Ti3Zn (No. 223) by r²SCAN -> formation energy per atom -0.13 eV atom⁻¹
Cs2LaBiTe4 (No. 10) by PBEsol+D3(BJ) -> formation energy per atom -1.00 eV atom⁻¹
Mg2BeCd3Te6 (P3m1) by r²SCAN -> formation energy per atom -0.66 eV atom⁻¹
In3B2NP4 (R3m) by r²SCAN -> formation energy per atom 0.05 eV atom⁻¹
MgTiIrRh (No. 216) by r²SCAN -> formation energy per atom -0.85 eV atom⁻¹
LaInSi2 (No. 164) by MACE-MPA-0 (machine-learned potential) -> formation energy per atom -0.40 eV atom⁻¹
BeHgS2 (No. 122) by GGA-PBEsol -> formation energy per atom -0.63 eV atom⁻¹
InAsS4 (No. 82) by DFT-LDA -> formation energy per atom -0.30 eV atom⁻¹